Calculated properties

crystal, case, theory, remark, result
Ru(0001) slab with an ordered (2×2) overlayer of O adatoms in threefold hcp positions (¼ monolayer), "surface Ru atom (bonded to 9 Ru, and to O of the adsorbate; 1.2 Å below the adsorbate-free surface's top heavy atom) beside intact adsorbed acetic acid, adsorbed at a surface density of 0.99 × 10¹⁴ per cm²", r2SCAN ΔSCF on r2SCAN+rVV10 geometries, -, "Ru 3d5/2 BE (vs. EF, one-point calibration to experiment) 279.74 eV; Ru 3d5/2 core-level shift with respect to the substrate line -0.25 eV; initial-state term of ΔEB(Ru 3d5/2) relative to the substrate line -0.21 eV; final-state relaxation term in BE(Ru 3d5/2) − BE(substrate Ru 3d5/2) -0.04 eV"
bare RuAl(110), "surface Ru atom (bonded to 6 Al and 4 Ru, and to F of the adsorbate; level with the adsorbate-free surface's top heavy atom; one of 3 alike) beside reacted SF4 (split into FS (on Ru), F (on Al) and 2 × F (on Al and Ru)), coverage 1.00 per nm²", PBEsol ΔSCF on r2SCAN+rVV10 geometries, "its lab check passed, but had no case like this; its calibration, in a metal, may not carry over; other products may be lower", "Ru 3d5/2 BE (vs. EF, one-point calibration to experiment) 278.51 eV"